Computed values

| crystal | system | theory | remark | segregation energy per Ca atom from the film center, negative if favored [eV per Ca] |
|---|---|---|---|---|
| unsupported 6-cation-layer HfO₂ (001) slab cleaved from the monoclinic P21/c phase | 2×1 cell, bare, doped with 1 Ca for Hf and 1 O vacancy per 53 Å² cell, dopants in the second cation layer | r2SCAN on r2SCAN+rVV10 geometries | the same calculation in r2SCAN+rVV10 missed its lab check; includes a lasting rearrangement of the host; includes a move of the O vacancy to the surface | -0.832 |
| slab model of the orthorhombic Pca21 Hf₀.₅Zr₀.₅O₂ (001) surface (free-standing, 6 cation layers) | polar axis c, Hf and Zr in alternate planes, 1×2 cell, with 2 × (OH⁻ added on the positive face and H⁺ added on the negative face), doped with 1 Ca for Hf and 1 O vacancy per 53 Å² cell, dopants in the outermost cation layer at the polarization's negative face | one-shot HSE06 on r2SCAN+rVV10 orbitals and geometries | the same calculation in r2SCAN+rVV10 missed its lab check; includes a rearrangement of a face with the dopants in the middle | -0.850 |